DFT results

Calculations on (2,4-dimethylpentadienyl)(ethylcyclopentadienyl)ruthenium adsorbed on methylated amorphous SiO2 as a model for SiOCH, with 2.8 Si–CH3 nm⁻² and 1.4 OH nm⁻² (1.45 nm² cell) with transition-state theory on ωB97M-V//r2SCAN+rVV10 (remark: not checked against measurements; one patch of a glass that a learned potential made; the slab may have a lower form) yield an Arrhenius activation energy of molecular desorption at 250 °C of 0.96 eV, a base-10 logarithm of the rate constant for desorption of the intact molecule in s⁻¹ at 150 °C of 6.7, a base-10 logarithm of the rate constant for desorption of the intact molecule in s⁻¹ at 250 °C of 8.9, a base-10 logarithm of the rate constant for desorption of the intact molecule in s⁻¹ at 350 °C of 10.4 and a base-10 logarithm of the rate constant for desorption of the intact molecule in s⁻¹ at 450 °C of 11.4.
With transition-state theory on r2SCAN+rVV10, we obtain for RuO4 adsorbed on a full inhibitor layer of butanoic acid (bound by nPrCOOH + NH2* → C4H7O2* + NH3; 4.3 per nm²) on amorphous Si3N4 film surface with NH2 and NH site densities of 4.3 and 4.3 nm⁻², respectively (1.16 nm² cell) (remark: not checked against measurements; one patch of a glass that a learned potential made; the slab has a lower form; with estimated vibrations) an Arrhenius activation energy of molecular desorption at 250 °C of 0.48 eV, a base-10 logarithm of the Arrhenius A factor for non-dissociative desorption in s⁻¹ at 250 °C of 15.4, a base-10 logarithm of the rate constant for desorption of the intact molecule in s⁻¹ at 150 °C of 9.7, a base-10 logarithm of the rate constant for desorption of the intact molecule in s⁻¹ at 250 °C of 10.8 and a base-10 logarithm of the rate constant for desorption of the intact molecule in s⁻¹ at 350 °C of 11.5.
With transition-state theory on r2SCAN+rVV10, we obtain for tetrakis(dimethylamido)hafnium adsorbed on a full inhibitor layer of hexamethyldisilazane (bound by SiMe3(NHSiMe3) + H* → SiC3H9* + SiC3H11N; 2.5 per nm²), less one molecule per cell, on amorphous HfO2 with 6.7 OH per nm² (1.19 nm² cell) (remark: not checked against measurements; one patch of a glass that a learned potential made; with estimated vibrations) an Arrhenius activation energy of molecular desorption at 250 °C of 0.91 eV, a base-10 logarithm of the Arrhenius A factor for non-dissociative desorption in s⁻¹ at 250 °C of 19.1, a base-10 logarithm of the rate constant for desorption of the intact molecule in s⁻¹ at 150 °C of 8.2, a base-10 logarithm of the rate constant for desorption of the intact molecule in s⁻¹ at 250 °C of 10.3 and a base-10 logarithm of the rate constant for desorption of the intact molecule in s⁻¹ at 350 °C of 11.7.
With transition-state theory on rev-vdW-DF2//r2SCAN+rVV10, we obtain for HfCl4 adsorbed on a full inhibitor layer of methanesulfonic acid (bound by MeSO3H → CH3SO3* + ½ H2; 5.7 per nm²) on Ru(0001) (clean surface) (1.57 nm² cell) (remark: not checked against measurements; with estimated vibrations) an Arrhenius activation energy of molecular desorption at 250 °C of 1.31 eV, a base-10 logarithm of the rate constant for desorption of the intact molecule in s⁻¹ at 150 °C of 1.3, a base-10 logarithm of the rate constant for desorption of the intact molecule in s⁻¹ at 250 °C of 4.4 and a base-10 logarithm of the rate constant for desorption of the intact molecule in s⁻¹ at 350 °C of 6.4.
Calculations on 2,2,6,6-tetramethyl-3,5-heptanedione (enol) adsorbed on amorphous Al2O3 surface with an OH density of 7.2 nm⁻² (2.22 nm² cell) with transition-state theory on HSE06-D3(BJ)//r2SCAN+rVV10 (remark: not checked against measurements; one patch of a glass that a learned potential made; the slab has a lower form) yield an Arrhenius activation energy of molecular desorption at 250 °C of 1.33 eV, a base-10 logarithm of the rate constant for desorption of the intact molecule in s⁻¹ at 150 °C of 2.9, a base-10 logarithm of the rate constant for desorption of the intact molecule in s⁻¹ at 250 °C of 6.0, a base-10 logarithm of the rate constant for desorption of the intact molecule in s⁻¹ at 350 °C of 8.0 and a base-10 logarithm of the rate constant for desorption of the intact molecule in s⁻¹ at 450 °C of 9.5.